m-ZrO<sub>2</sub>, pair made of a carbon-for-oxygen substitution and an aluminum-for-zirconium substitution (C<sub>O</sub>–Al<sub>Zr</sub>), charge +2, spin 1/2, on the O site with 3 Zr at a mean 2.09 Å, about C1 symmetry, nucleus: Zr with 7 O at 2.08 to 2.30 Å, 3.21 Å from the atom with the most spin / PBEsol on HSE06 geometries / ⁹¹Zr nuclear quadrupole coupling constant (NQCC) -31.1 MHz / ∫(ρ↑ − ρ↓) dV over the atom's Voronoi cell 0.016 electrons